Calculated properties

ReIr3 (#194) by r2SCAN → average volume per atom 14 Å^3/atom
RbMgPuCl6 (#163) by r²SCAN+rVV10 → average volume per atom 31 Å^3/atom
Pr2Ni7 (R-3m) by r2SCAN → average volume per atom 15 Å^3/atom
RbBiCrCl6 (#5) by r²SCAN+U+rVV10 → average volume per atom 31 Å^3/atom
Rb2NaPuO4 (#10) by r²SCAN+U → average volume per atom 17 Å^3/atom
ScAu6Si2 (#123) by r2SCAN → average volume per atom 18 Å^3/atom
BaPdScSe3 (Pnma) by r²SCAN+rVV10 → average volume per atom 25 Å^3/atom
WMoRuRh (Pmmm) by r2SCAN → average volume per atom 15 Å^3/atom
Ni9IrPt2 (#123) by r2SCAN → average volume per atom 12 Å^3/atom
Rb2NdBiS4 (#10) by r²SCAN+rVV10 → average volume per atom 29 Å^3/atom
C12H9Cl5FeN3P3 (#11) by r²SCAN+rVV10 → average volume per atom 14 Å^3/atom
LaAu3Zn4 (#123) by r2SCAN → average volume per atom 20 Å^3/atom
Tb5DyN6 (#12) by r2SCAN → average volume per atom 15 Å^3/atom
CeTaV2O6 (#146) by r²SCAN+U → average volume per atom 12 Å^3/atom
Mg2Ni3Ga (#166) by r2SCAN → average volume per atom 14 Å^3/atom
SrTi8S16 (#164) by r²SCAN+rVV10 → average volume per atom 21 Å^3/atom
K2MoBrCl6 (#1) by r²SCAN+U+rVV10 → average volume per atom 32 Å^3/atom
Hf6Ge2B (P-62m) by r2SCAN → average volume per atom 18 Å^3/atom
Mg3Ag4Al2 (#12) by r2SCAN → average volume per atom 18 Å^3/atom
Pt6AlSn (#123) by r2SCAN → average volume per atom 16 Å^3/atom
CsCuUTe4 (#11) by r²SCAN+rVV10 → average volume per atom 33 Å^3/atom
SrLa7Cu3ZnO16 (P1) by r2SCAN → average volume per atom 14 Å^3/atom
In4Bi5 (#12) by r²SCAN+rVV10 → average volume per atom 31 Å^3/atom
NaYZrS4 (P2/m) by r2SCAN → average volume per atom 24 Å^3/atom
Cs4CaMn3F12 (Im-3m) by r²SCAN+U → average volume per atom 17 Å^3/atom
Li2AuNpO6 (C2/m) by r2SCAN → average volume per atom 13 Å^3/atom
AgSn4 (P4/nbm) by r2SCAN → average volume per atom 26 Å^3/atom
MgPt2Zn (#123) by r2SCAN → average volume per atom 15 Å^3/atom
Mg8Pd2In3 (#65) by r2SCAN → average volume per atom 22 Å^3/atom
Y3ZnGa2 (P-3m1) by r2SCAN → average volume per atom 23 Å^3/atom
YBiMg2O6 (#146) by r2SCAN → average volume per atom 12 Å^3/atom
CaLa4Ir2 (#46) by r2SCAN → average volume per atom 33 Å^3/atom